With r2SCAN with the RPA's correction, we obtain for PtGe2 (space group Pnnm) an average E_f of a set of vacancies after RPA correction of 2.00 eV. Calculations on NaScTiO4 (space group Pnma) with r2SCAN+rVV10 yield a heat of formation of -3.3 eV/atom. Calculations on the (0001) surface of V2PdC (space group P63/mmc) with the study of adsorption in BEEF-vdW (on RPBE's structures) yield a BEEF-vdW uncertainty in the adsorption energy of CO of 0.20 eV. Calculations on a neutral vacancy on the oxygen sublattice in Ba3In2O6 (space group I4/mmm) (O-rich) with r2SCAN+rVV10 yield a defect formation energy of 3.9 eV. Calculations on wurtzite zinc monoxide (space group P6_3mc) with r2SCAN, averaged at 300 K, over all directions yield an average hole effective mass of 1.88 m_e. When it is measured, the hole mass is 0.6 m_e (wurtzite, 298 K). With r2SCAN+rVV10, we obtain for Pb15VS48 (space group P1) a crystallographic density Dx of 4.71 g/cm³, a signed distance to the hull of all other phases (positive above) of 105 meV per atom and a cohesive energy (E_coh) of 3.37 eV/atom. With r2SCAN, we obtain for the fluorine interstitial in Fe2CoSn3 (space group Cmmm) (remark: with a doubt in its output) a binding energy Eb of one inserted F atom of 3.56 eV. Calculations on the hydrogen interstitial in chalcopyrite BeSnP2 with the study of a defect (r2SCAN, against HSE06's band edges) yield a ΔHf of the defect at EF = E_VBM + Eg/2 in its most favorable growth limit of 1.74 eV.